Computed values

We ran PBEsol ΔSCF on r2SCAN+rVV10 geometries on a surface Si atom (bonded to H and 2 Si, and to Cl of the adsorbate; level with the adsorbate-free surface's top heavy atom) beside reacted SOCl2 (split into ClOS (on Si) and Cl (on Si)) on H/Si(100)-(2×1) (1 ML, one H per dimer atom) (adsorbed at an areal density of 0.85/nm²) (remark: its lab check passed, but had no case like this; other products may be lower) and found that its Si 2p3/2 core-level binding energy (CLBE, from the surface's pre-adsorption vacuum level, aligned to one measured peak) is 105.01 eV and its Si 2p3/2 relative binding energy (substrate line set to zero) is 1.02 eV.
When a surface Si atom (bonded to 4 O; 2.2 Å below the adsorbate-free surface's top heavy atom) beside reacted acetylacetone (enol) (turned into C6H11O2 (with CH3 from the slab, on Si)) on CH₃-functionalized a-SiO₂ with 4.1 Si-CH₃ sites per nm² (adsorbed at an areal density of 0.69/nm²) is calculated with HSE06 ΔSCF on r2SCAN+rVV10 geometries (remark: its lab check passed, but had no case like this; one small patch, and a learned potential made the glass; other products may be lower), the Si 2p3/2 core-level binding energy (CLBE, from the surface's pre-adsorption vacuum level, aligned to one measured peak) is 107.95 eV and the Si 2p3/2 relative binding energy (substrate line set to zero) is -0.15 eV.